DD-PBE0 on HSE06 geometries gives Os_{Al} in w-AlN (charge -2, spin 3/2, about C3v symmetry, nucleus: Al with 4 N at 1.83 to 1.91 Å, 3.36 Å from the atom with the most spin, mean of 3 alike) a quadrupole coupling constant C_Q(²⁷Al) of -4.82 MHz and a net unpaired spin inside the atomic Voronoi polyhedron of 0.011 electrons. HSE predicts that S_{O} in sapphire (Al2O3) (charge +1, spin 1/2, about C2 symmetry, nucleus: Al with 6 O at 1.84 to 2.06 Å, 4.74 Å from the atom with the most spin, mean of 2 alike) (remark: this charge is never the stable one) has a quadrupole coupling constant C_Q(²⁷Al) of 3.56 MHz, an asymmetry parameter η of 0.29, a net unpaired spin inside the atomic Voronoi polyhedron of 0.004 electrons, an integrated p spin density inside the atomic PAW sphere of 0.002 electrons and an atomic d spin population ρ_d (PAW sphere) of 0.001 electrons.